Simulation summary

At the DFT-PBE level, a germanium-for-indium substitution in indium antimonide (P3m1) (site fraction 1/18) shows a lattice constant a of 4.689 Å, a lattice constant c of 7.642 Å, a mean distance from the doped site to its 4 nearest neighbours of 2.770 Å and a change in volume per atom of -0.533 %.
According to DFT-PBE, ScIn2N3 (Cc) has a mean electron mass of 0.27 electron masses.
At the DFT (LDA) level, a freestanding sheet of skippenite (Bi2Se2Te) (3 monolayers) shows an ionization potential of 5.46 eV.
At the DFT-PBE level, intermetallic MnNiAl2(110) (P4/mmm) (4.0 Å thick film) shows a work function of 4.52 eV.